Relaxed structures from a DFT study of MgCp2 adsorbed on Si(100)-(2×1), with one F on each dimer atom

They can include metastable forms and reference structures, such as a clean host or a free molecule. Learned potentials proposed many of the starting structures, and made any amorphous part.

A slab (C10F8H26MgSi56), relaxed in r2SCAN+rVV10 with the first 32 atoms held:
101
Lattice="10.8715 0 0 0 10.8715 0 0 0 31" pbc="T T F"
H 0.805 0.805 5.004
H 6.24 0.804 5
H 1.912 1.912 5.004
H 7.35 1.914 5
H 3.523 3.523 5.004
H 8.957 3.522 5
H 4.63 4.63 5.004
H 10.068 4.632 5
H 0.804 6.24 5
H 6.241 6.241 5.004
H 7.348 7.348 5.004
H 1.914 7.35 5
H 3.522 8.957 5
H 8.959 8.959 5.004
H 4.632 10.068 5
H 10.066 10.066 5.004
Si 0 0 5.927
Si 5.436 0 5.927
Si 2.718 2.718 5.927
Si 8.154 2.718 5.927
Si 0 5.436 5.927
Si 5.436 5.436 5.927
Si 2.718 8.154 5.927
Si 8.154 8.154 5.927
Si 4.077 1.359 7.286
Si 9.513 1.359 7.286
Si 1.359 4.077 7.286
Si 6.795 4.077 7.286
Si 4.077 6.795 7.286
Si 9.513 6.795 7.286
Si 1.359 9.513 7.286
Si 6.795 9.513 7.286
Si 8.136 0.023 8.643
Si 5.458 2.699 8.643
Si 10.849 2.736 8.643
Si 8.172 5.414 8.643
Si 2.7 5.458 8.642
Si 0.02 8.137 8.643
Si 5.414 8.172 8.642
Si 2.735 10.852 8.643
Si 1.352 1.356 9.932
Si 4.082 4.081 9.928
Si 6.79 6.789 9.928
Si 9.516 9.519 9.932
Si 6.799 1.363 10.071
Si 9.508 4.071 10.07
Si 1.36 6.797 10.067
Si 4.074 9.512 10.067
Si 2.715 2.722 11.242
Si 8.149 8.155 11.241
Si 10.87 0.001 11.276
Si 5.439 5.432 11.269
Si 10.869 5.434 11.449
Si 5.436 0.002 11.45
Si 8.154 2.717 11.478
Si 2.715 8.156 11.464
Si 4.019 1.42 12.704
Si 1.414 4.022 12.713
Si 4.13 6.741 12.73
Si 9.449 6.85 12.702
Si 6.849 9.455 12.712
Si 1.304 9.566 12.745
Si 9.567 1.302 12.757
Si 6.739 4.131 12.753
Si 2.232 0.508 13.929
Si 0.518 2.222 13.935
Si 4.914 3.218 13.93
Si 3.211 4.935 13.926
Si 7.654 5.955 13.93
Si 5.937 7.659 13.926
Si 10.363 8.635 13.927
Si 8.649 10.35 13.935
F 2.674 0.139 15.423
F 0.164 2.659 15.438
F 5.249 2.799 15.437
F 2.808 5.315 15.429
F 8.076 5.618 15.436
F 5.557 8.061 15.429
F 10.731 8.187 15.42
F 8.21 10.7 15.437
H 8.186 2.681 15.836
H 0.18 10.644 16.296
C 8.114 2.741 16.913
H 6.537 1.236 17.391
H 9.606 4.321 17.423
C 0.063 10.775 17.363
C 7.245 1.977 17.733
C 8.865 3.606 17.75
H 1.566 1.484 17.832
H 9.362 9.277 17.875
C 0.802 0.801 18.173
C 10.049 10.046 18.195
Mg 9.431 1.417 18.286
C 7.458 2.37 19.077
C 8.459 3.376 19.087
C 0.373 0.626 19.512
C 10.242 10.494 19.526
H 6.942 1.98 19.941
H 8.839 3.886 19.96
H 0.752 1.157 20.372
H 9.725 10.127 20.4

A slab (C10F8H26MgSi56), relaxed in r2SCAN+rVV10 with the first 32 atoms held:
101
Lattice="10.8715 0 0 0 10.8715 0 0 0 31" pbc="T T F"
H 0.805 0.805 5.004
H 6.24 0.804 5
H 1.912 1.912 5.004
H 7.35 1.914 5
H 3.523 3.523 5.004
H 8.957 3.522 5
H 4.63 4.63 5.004
H 10.068 4.632 5
H 0.804 6.24 5
H 6.241 6.241 5.004
H 7.348 7.348 5.004
H 1.914 7.35 5
H 3.522 8.957 5
H 8.959 8.959 5.004
H 4.632 10.068 5
H 10.066 10.066 5.004
Si 0 0 5.927
Si 5.436 0 5.927
Si 2.718 2.718 5.927
Si 8.154 2.718 5.927
Si 0 5.436 5.927
Si 5.436 5.436 5.927
Si 2.718 8.154 5.927
Si 8.154 8.154 5.927
Si 4.077 1.359 7.286
Si 9.513 1.359 7.286
Si 1.359 4.077 7.286
Si 6.795 4.077 7.286
Si 4.077 6.795 7.286
Si 9.513 6.795 7.286
Si 1.359 9.513 7.286
Si 6.795 9.513 7.286
Si 8.132 0.018 8.642
Si 5.453 2.698 8.643
Si 10.854 2.74 8.643
Si 8.176 5.417 8.643
Si 2.696 5.453 8.643
Si 0.02 8.131 8.643
Si 5.418 8.175 8.642
Si 2.738 10.854 8.643
Si 1.363 1.364 9.932
Si 4.071 4.073 9.932
Si 6.8 6.798 9.929
Si 9.508 9.506 9.927
Si 6.793 1.357 10.067
Si 9.518 4.08 10.07
Si 1.355 6.788 10.07
Si 4.078 9.514 10.068
Si 10.867 -0.001 11.24
Si 5.434 5.439 11.242
Si 2.717 2.718 11.276
Si 8.158 8.149 11.268
Si 8.155 2.718 11.45
Si 2.717 8.15 11.45
Si 5.435 0.001 11.465
Si 0.002 5.433 11.477
Si 9.568 1.299 12.711
Si 4.024 1.411 12.746
Si 6.739 4.137 12.703
Si 4.133 6.738 12.714
Si 6.849 9.458 12.731
Si 1.296 9.566 12.701
Si 1.415 4.019 12.758
Si 9.458 6.847 12.751
Si 2.211 0.478 13.926
Si 0.496 2.194 13.933
Si 4.954 3.225 13.929
Si 3.237 4.938 13.938
Si 7.635 5.934 13.929
Si 5.931 7.651 13.927
Si 10.374 8.668 13.931
Si 8.657 10.374 13.928
F 2.581 0.025 15.416
F 0.054 2.545 15.435
F 5.401 2.856 15.422
F 2.883 5.372 15.441
F 7.973 5.515 15.436
F 5.53 8.031 15.43
F 10.796 8.323 15.435
F 8.278 10.778 15.43
H 0.026 5.391 15.866
H 2.926 2.505 16.27
C 10.824 5.425 16.944
C 2.79 2.595 17.338
H 9.247 3.907 17.382
H 1.441 6.993 17.494
C 9.952 4.641 17.743
H 1.217 1.071 17.767
C 0.7 6.27 17.803
H 4.278 4.161 17.893
C 1.894 1.831 18.128
C 3.511 3.463 18.195
Mg 1.265 4.068 18.29
C 10.163 5.002 19.096
C 0.291 6.008 19.134
C 2.061 2.23 19.477
C 3.059 3.237 19.518
H 9.644 4.589 19.949
H 0.668 6.496 20.02
H 1.53 1.827 20.326
H 3.421 3.736 20.405

A slab (C10F8H26MgSi56), relaxed in r2SCAN+rVV10 with the first 32 atoms held:
101
Lattice="10.8715 0 0 0 10.8715 0 0 0 31" pbc="T T F"
H 0.805 0.805 5.004
H 6.24 0.804 5
H 1.912 1.912 5.004
H 7.35 1.914 5
H 3.523 3.523 5.004
H 8.957 3.522 5
H 4.63 4.63 5.004
H 10.068 4.632 5
H 0.804 6.24 5
H 6.241 6.241 5.004
H 7.348 7.348 5.004
H 1.914 7.35 5
H 3.522 8.957 5
H 8.959 8.959 5.004
H 4.632 10.068 5
H 10.066 10.066 5.004
Si 0 0 5.927
Si 5.436 0 5.927
Si 2.718 2.718 5.927
Si 8.154 2.718 5.927
Si 0 5.436 5.927
Si 5.436 5.436 5.927
Si 2.718 8.154 5.927
Si 8.154 8.154 5.927
Si 4.077 1.359 7.286
Si 9.513 1.359 7.286
Si 1.359 4.077 7.286
Si 6.795 4.077 7.286
Si 4.077 6.795 7.286
Si 9.513 6.795 7.286
Si 1.359 9.513 7.286
Si 6.795 9.513 7.286
Si 8.132 0.022 8.642
Si 5.455 2.699 8.644
Si 10.852 2.738 8.643
Si 8.175 5.415 8.643
Si 2.7 5.454 8.643
Si 0.022 8.131 8.642
Si 5.416 8.174 8.643
Si 2.739 10.851 8.643
Si 1.36 1.359 9.928
Si 4.077 4.077 9.934
Si 6.795 6.795 9.928
Si 9.512 9.512 9.921
Si 6.793 1.361 10.071
Si 9.514 4.077 10.071
Si 1.362 6.792 10.071
Si 4.077 9.512 10.071
Si 8.156 8.155 11.249
Si 10.869 10.869 11.248
Si 2.717 2.716 11.259
Si 5.438 5.437 11.259
Si 5.434 0.002 11.463
Si 8.152 2.72 11.463
Si 0.004 5.431 11.465
Si 2.722 8.149 11.464
Si 9.57 1.298 12.719
Si 4.014 1.415 12.733
Si 1.418 4.013 12.736
Si 6.739 4.139 12.732
Si 4.14 6.736 12.736
Si 9.457 6.854 12.718
Si 6.855 9.456 12.72
Si 1.299 9.568 12.716
Si 2.212 0.487 13.937
Si 0.492 2.208 13.94
Si 4.941 3.213 13.94
Si 3.219 4.935 13.944
Si 7.664 5.941 13.937
Si 5.944 7.661 13.94
Si 10.37 8.656 13.927
Si 8.657 10.368 13.927
F 2.63 0.022 15.411
F 0.037 2.623 15.418
F 5.393 2.765 15.413
F 2.777 5.377 15.423
F 8.121 5.524 15.414
F 5.529 8.113 15.419
F 10.766 8.261 15.428
F 8.262 10.764 15.429
H 2.667 2.659 16.142
H 5.487 5.502 16.167
C 2.697 2.632 17.222
C 5.5 5.462 17.247
H 4.244 1.079 17.636
H 7.063 3.925 17.665
H 1.156 4.142 17.789
H 3.97 6.983 17.81
C 3.531 1.799 18.009
C 6.332 4.628 18.036
C 1.899 3.418 18.09
C 4.697 6.244 18.113
Mg 4.123 4.011 18.422
C 3.249 2.072 19.37
C 2.242 3.072 19.42
C 6.04 4.895 19.396
C 5.031 5.892 19.444
H 3.711 1.593 20.22
H 6.514 4.429 20.248
H 1.803 3.485 20.316
H 4.602 6.319 20.339

A slab (C10F8H26MgSi56), relaxed in r2SCAN+rVV10 with the first 32 atoms held:
101
Lattice="10.8715 0 0 0 10.8715 0 0 0 31" pbc="T T F"
H 0.805 0.805 5.004
H 6.24 0.804 5
H 1.912 1.912 5.004
H 7.35 1.914 5
H 3.523 3.523 5.004
H 8.957 3.522 5
H 4.63 4.63 5.004
H 10.068 4.632 5
H 0.804 6.24 5
H 6.241 6.241 5.004
H 7.348 7.348 5.004
H 1.914 7.35 5
H 3.522 8.957 5
H 8.959 8.959 5.004
H 4.632 10.068 5
H 10.066 10.066 5.004
Si 0 0 5.927
Si 5.436 0 5.927
Si 2.718 2.718 5.927
Si 8.154 2.718 5.927
Si 0 5.436 5.927
Si 5.436 5.436 5.927
Si 2.718 8.154 5.927
Si 8.154 8.154 5.927
Si 4.077 1.359 7.286
Si 9.513 1.359 7.286
Si 1.359 4.077 7.286
Si 6.795 4.077 7.286
Si 4.077 6.795 7.286
Si 9.513 6.795 7.286
Si 1.359 9.513 7.286
Si 6.795 9.513 7.286
Si 8.135 0.019 8.643
Si 5.454 2.7 8.642
Si 10.851 2.739 8.643
Si 8.172 5.418 8.643
Si 2.697 5.457 8.642
Si 0.019 8.135 8.643
Si 5.416 8.174 8.643
Si 2.736 10.853 8.643
Si 1.358 1.36 9.932
Si 4.074 4.079 9.929
Si 6.794 6.796 9.932
Si 9.513 9.512 9.931
Si 6.794 1.36 10.065
Si 9.513 4.079 10.068
Si 1.358 6.796 10.069
Si 4.075 9.513 10.068
Si 0 0.001 11.259
Si 2.716 2.722 11.258
Si 5.431 5.439 11.258
Si 8.154 8.154 11.259
Si 5.434 0.002 11.456
Si 8.152 2.72 11.456
Si -0.001 5.439 11.462
Si 2.715 8.155 11.462
Si 9.565 1.307 12.724
Si 4.022 1.417 12.723
Si 1.412 4.025 12.731
Si 6.736 4.132 12.722
Si 4.128 6.742 12.731
Si 9.457 6.85 12.733
Si 6.848 9.461 12.723
Si 1.304 9.57 12.732
Si 2.215 0.512 13.925
Si 0.499 2.215 13.926
Si 4.934 3.219 13.928
Si 3.223 4.93 13.931
Si 7.642 5.939 13.924
Si 5.94 7.655 13.925
Si 10.361 8.666 13.927
Si 8.65 10.376 13.927
F 2.597 0.152 15.437
F 0.121 2.581 15.438
F 5.319 2.835 15.434
F 2.845 5.304 15.444
F 8 5.553 15.435
F 5.575 8.035 15.436
F 10.735 8.297 15.443
F 8.269 10.757 15.434
H 10.782 5.348 16.017
H 2.766 8.284 16.015
C 10.778 5.404 17.097
C 2.746 8.254 17.095
H 9.244 6.971 17.512
H 4.274 6.701 17.577
H 1.225 9.805 17.611
H 1.41 3.861 17.679
C 9.965 6.258 17.884
C 3.543 7.419 17.919
C 1.934 9.058 17.936
C 0.697 4.617 17.973
Mg 1.315 6.84 18.253
C 10.254 6.001 19.247
C 0.373 4.987 19.302
C 3.224 7.706 19.269
C 2.23 8.718 19.28
H 9.793 6.485 20.095
H 3.668 7.243 20.138
H 0.799 4.563 20.2
H 1.784 9.161 20.158

A slab (C10F8H26MgSi56), relaxed in r2SCAN+rVV10 with the first 32 atoms held:
101
Lattice="10.8715 0 0 0 10.8715 0 0 0 31" pbc="T T F"
H 0.805 0.805 5.004
H 6.24 0.804 5
H 1.912 1.912 5.004
H 7.35 1.914 5
H 3.523 3.523 5.004
H 8.957 3.522 5
H 4.63 4.63 5.004
H 10.068 4.632 5
H 0.804 6.24 5
H 6.241 6.241 5.004
H 7.348 7.348 5.004
H 1.914 7.35 5
H 3.522 8.957 5
H 8.959 8.959 5.004
H 4.632 10.068 5
H 10.066 10.066 5.004
Si 0 0 5.927
Si 5.436 0 5.927
Si 2.718 2.718 5.927
Si 8.154 2.718 5.927
Si 0 5.436 5.927
Si 5.436 5.436 5.927
Si 2.718 8.154 5.927
Si 8.154 8.154 5.927
Si 4.077 1.359 7.286
Si 9.513 1.359 7.286
Si 1.359 4.077 7.286
Si 6.795 4.077 7.286
Si 4.077 6.795 7.286
Si 9.513 6.795 7.286
Si 1.359 9.513 7.286
Si 6.795 9.513 7.286
Si 8.136 0.021 8.642
Si 5.456 2.7 8.643
Si 10.85 2.736 8.642
Si 8.171 5.416 8.643
Si 2.7 5.458 8.642
Si 0.023 8.134 8.643
Si 5.415 8.171 8.643
Si 2.737 10.849 8.643
Si 1.355 1.353 9.928
Si 4.081 4.083 9.931
Si 6.789 6.791 9.932
Si 9.519 9.517 9.928
Si 6.796 1.361 10.066
Si 9.511 4.075 10.067
Si 1.366 6.799 10.07
Si 4.074 9.507 10.07
Si 2.715 2.719 11.24
Si 8.154 8.156 11.242
Si 5.436 5.436 11.276
Si 0.005 10.867 11.269
Si 0.004 5.437 11.449
Si 5.436 10.869 11.449
Si 8.152 2.718 11.463
Si 2.721 8.152 11.478
Si 9.567 1.304 12.73
Si 4.015 1.413 12.701
Si 1.416 4.02 12.711
Si 6.741 4.127 12.744
Si 9.46 6.855 12.703
Si 6.853 9.456 12.712
Si 4.134 6.737 12.758
Si 1.306 9.566 12.752
Si 2.219 0.52 13.929
Si 0.502 2.223 13.924
Si 4.928 3.197 13.928
Si 3.215 4.913 13.937
Si 7.674 5.939 13.924
Si 5.962 7.652 13.931
Si 10.355 8.651 13.931
Si 8.65 10.368 13.927
F 2.638 0.19 15.437
F 0.122 2.626 15.427
F 5.299 2.745 15.418
F 2.775 5.268 15.438
F 8.112 5.573 15.421
F 5.624 8.081 15.44
F 10.697 8.23 15.436
F 8.248 10.748 15.429
H 2.781 8.095 15.82
H 5.646 5.182 16.306
C 2.749 8.202 16.897
H 4.33 9.725 17.294
C 5.506 5.305 17.37
H 1.118 6.797 17.485
C 3.567 9.062 17.672
H 3.86 3.869 17.825
C 1.871 7.515 17.774
H 7.064 6.812 17.898
C 4.571 4.604 18.172
C 6.263 6.16 18.211
Mg 4.046 6.87 18.279
C 3.196 8.906 19.03
C 2.148 7.951 19.093
C 4.748 5.027 19.512
C 5.793 5.987 19.537
H 3.628 9.431 19.869
H 1.643 7.621 19.988
H 4.193 4.671 20.368
H 6.172 6.491 20.413

A slab (C10F8H26MgSi56), relaxed in r2SCAN+rVV10 with the first 32 atoms held:
101
Lattice="10.8715 0 0 0 10.8715 0 0 0 31" pbc="T T F"
H 0.805 0.805 5.004
H 6.24 0.804 5
H 1.912 1.912 5.004
H 7.35 1.914 5
H 3.523 3.523 5.004
H 8.957 3.522 5
H 4.63 4.63 5.004
H 10.068 4.632 5
H 0.804 6.24 5
H 6.241 6.241 5.004
H 7.348 7.348 5.004
H 1.914 7.35 5
H 3.522 8.957 5
H 8.959 8.959 5.004
H 4.632 10.068 5
H 10.066 10.066 5.004
Si 0 0 5.927
Si 5.436 0 5.927
Si 2.718 2.718 5.927
Si 8.154 2.718 5.927
Si 0 5.436 5.927
Si 5.436 5.436 5.927
Si 2.718 8.154 5.927
Si 8.154 8.154 5.927
Si 4.077 1.359 7.286
Si 9.513 1.359 7.286
Si 1.359 4.077 7.286
Si 6.795 4.077 7.286
Si 4.077 6.795 7.286
Si 9.513 6.795 7.286
Si 1.359 9.513 7.286
Si 6.795 9.513 7.286
Si 8.132 0.018 8.642
Si 5.453 2.698 8.643
Si 10.854 2.74 8.643
Si 8.177 5.417 8.643
Si 2.696 5.454 8.643
Si 0.019 8.132 8.643
Si 5.418 8.176 8.642
Si 2.738 10.855 8.643
Si 1.363 1.366 9.932
Si 4.071 4.074 9.932
Si 6.801 6.8 9.928
Si 9.509 9.508 9.928
Si 6.793 1.358 10.067
Si 9.519 4.082 10.07
Si 1.355 6.789 10.07
Si 4.078 9.515 10.067
Si 10.868 0.002 11.241
Si 5.435 5.44 11.24
Si 2.718 2.72 11.276
Si 8.159 8.15 11.269
Si 8.157 2.72 11.449
Si 2.717 8.152 11.449
Si 5.435 0.002 11.463
Si 0.002 5.435 11.478
Si 9.569 1.304 12.712
Si 4.025 1.413 12.745
Si 6.741 4.14 12.701
Si 4.135 6.74 12.711
Si 6.849 9.46 12.73
Si 1.298 9.569 12.702
Si 1.417 4.021 12.758
Si 9.46 6.85 12.753
Si 2.212 0.482 13.927
Si 0.498 2.197 13.935
Si 4.957 3.225 13.926
Si 3.243 4.939 13.934
Si 7.635 5.935 13.93
Si 5.931 7.653 13.926
Si 10.373 8.675 13.93
Si 8.656 10.378 13.925
F 2.58 0.037 15.421
F 0.064 2.547 15.439
F 5.404 2.857 15.419
F 2.897 5.377 15.439
F 7.971 5.514 15.436
F 5.528 8.032 15.428
F 10.793 8.342 15.437
F 8.275 10.78 15.428
H 0.076 5.405 15.81
H 2.957 2.492 16.303
C 0.005 5.473 16.888
C 2.826 2.631 17.366
H 9.294 3.977 17.376
H 1.503 7.05 17.386
C 10.003 4.718 17.712
C 0.759 6.34 17.718
H 4.33 4.208 17.847
H 1.245 1.139 17.867
C 1.93 1.909 18.192
C 3.559 3.53 18.182
Mg 1.317 4.154 18.267
C 10.219 5.119 19.053
C 0.352 6.121 19.057
C 2.108 2.362 19.523
C 3.114 3.362 19.516
H 9.701 4.735 19.92
H 0.734 6.634 19.927
H 1.579 1.999 20.392
H 3.485 3.896 20.379
